Within HISS, interstitial O in amorphous InGaZnO4 (cooled at 3 K/ps) (at a site where it rests at charge 0 as a peroxide ion, with O bonded to Ga at 1.98 Å, In at 2.39 Å, In at 2.48 Å, and O bonded to Zn at 2.09 Å, Zn at 2.12 Å, Ga at 2.13 Å) (remark: a learned potential made the glass; not checked against measurements, and a related check on crystals missed; a single hole may be bound too weakly; one site in one model; includes a lasting rearrangement of the glass) is found to have a transition level below conduction band (-1/-2) of 1.73 eV and a transition level above valence band (-1/-2) of 1.87 eV.